Calculated properties

At the HSE06 on r2SCAN geometries level, a Zn atom (neighbours O at 1.80, 1.82 and 2.12 Å; nearest metal Zn at 2.80 Å; 2.61 Å from the defect) at an O vacancy (charge +1; the missing O was bonded to 2 Ga and 2 Zn; nearest metals Zn at 1.8 Å, Ga at 2.1 Å, Ga at 2.4 Å, Zn at 2.6 Å and Ga at 3.1 Å) in a-InGaZnO$_{4}$ at a low density of 5.53 g/cm³ (remark: not checked against measurements; a learned potential made the glass; the isotropic part lacks core polarization; this form is never the stable one in HSE06) shows a ⁶⁷Zn Fermi contact coupling constant of -6.0 MHz, a ⁶⁷Zn hyperfine coupling A$_{xx}$ (smallest-magnitude principal value) of -5.5 MHz, an intermediate-magnitude principal value of the ⁶⁷Zn hyperfine tensor of -5.7 MHz and a ⁶⁷Zn hyperfine principal value (largest in magnitude) of -6.8 MHz.